Simulation summary

AgAl2CaGa2 in #164 was studied in r²SCAN, where its unscreened plasma energy of free electrons equals 5.31 eV, its least unscreened plasma energy over polarisations equals 4.85 eV, its lowest plasmon equals 13.10 eV, its sunlight absorbed by an opaque piece equals 38 %, its daylight through a 10 nm film equals 14 % and its width of hyperbolic range equals 0.00 eV. Y2Al3Ge in Pmm2 was studied in r²SCAN, where its unscreened plasma energy of free electrons equals 3.66 eV, its least unscreened plasma energy over polarisations equals 3.03 eV, its lowest plasmon equals 14.55 eV, its plasmonic quality −ε1/ε2 at 633 nm equals 0.13, its sunlight absorbed by an opaque piece equals 46 % and its daylight through a 10 nm film equals 23 %. CaInSe2 in #123 was studied in r2SCAN+rVV10, where its unscreened plasma energy of free electrons equals 4.40 eV, its least unscreened plasma energy over polarisations equals 3.74 eV, its lowest plasmon equals 1.63 eV, its interband onset equals 2.34 eV, its width of clear window above plasmon equals 0.71 eV and its sunlight absorbed by an opaque piece equals 56 %. CuIn3 in #11 was studied in r²SCAN, where its unscreened plasma energy of free electrons equals 7.82 eV, its least unscreened plasma energy over polarisations equals 6.76 eV, its lowest plasmon equals 11.58 eV, its plasmonic quality −ε1/ε2 at 633 nm equals 1.4, its sunlight absorbed by an opaque piece equals 16 % and its daylight through a 10 nm film equals 12 %. Within r²SCAN, Bi2IrMg6 in #189 is found to have a unscreened plasma energy of free electrons of 4.33 eV, a least unscreened plasma energy over polarisations of 4.02 eV, a lowest plasmon of 13.93 eV, a sunlight absorbed by an opaque piece of 46 %, a daylight through a 10 nm film of 27 % and a width of hyperbolic range of 0.00 eV. Al4GaPd2 in #166 was studied in r²SCAN, where its unscreened plasma energy of free electrons equals 6.99 eV, its least unscreened plasma energy over polarisations equals 5.48 eV, its lowest plasmon equals 16.01 eV, its plasmonic quality −ε1/ε2 at 633 nm equals 1.2, its sunlight absorbed by an opaque piece equals 28 % and its daylight through a 10 nm film equals 40 %. Au7CuGa2Sb2 in #139 was studied in r²SCAN, where its unscreened plasma energy of free electrons equals 5.85 eV, its least unscreened plasma energy over polarisations equals 3.03 eV, its plasmonic quality −ε1/ε2 at 633 nm equals 1.2, its sunlight absorbed by an opaque piece equals 22 %, its daylight through a 10 nm film equals 26 % and its width of hyperbolic range equals 0.00 eV. Within r²SCAN, Sr3Pd4Ge4 in I-43m is found to have a unscreened plasma energy of free electrons of 3.46 eV, a lowest plasmon of 12.06 eV, a plasmonic quality −ε1/ε2 at 633 nm of 0.10, a sunlight absorbed by an opaque piece of 44 %, a daylight through a 10 nm film of 34 % and a mean interband ε2 from 800 to 2500 nm of 26.